Simulation summary

At the HSE06 on r²SCAN+rVV10 geometries level, a free-standing (101) film of 8 cation layers cut from polar orthorhombic (Pca21) HfO2 (polar axis c, with 1 × (O added as a peroxide) on each face per 36 Å² cell) (remark: not checked against measurements; the bare film is only metastable; it may have no barrier to the lower form; only metastable) shows a shift in bulk-based ionization potential from the bare-slab value (averaged over both surfaces) of 0.89 eV.